DFT results

orthorhombic Sc-Ta-Co compound Sc2TaCo in Imm2 was studied in r²SCAN-L, where its density of states within about 0.2 eV of the Fermi level equals 0.826 states/eV per atom and its mean Fermi velocity equals 2.719 10⁵ m/s.

Within DFT-PBEsol, NbP2 in C2/m (+2% biaxial strain in the (001) plane) is found to have a volume of 16 Å³ per atom.

orthorhombic Ta-Co-Ir-Al compound Ta4Co3Ir3Al6 in Fmm2 (Fmm2 atomic arrangement with 50% mixed pairs) was studied in DFT-r2SCAN, where its net magnetic moment equals 0.3 μB per atom.

Within rVV10, triclinic C12H12N2Te2 in P-1 (uniaxially strained by -1.2% along [001]) (remark: doubtful: the cell may not be fully relaxed) is found to have a hole mass (harmonic mean over directions) of 1.063 m_e, an energy relative to the unstrained cell of 0.081 meV/atom and a uniaxial stress, positive in tension of -0.098 GPa.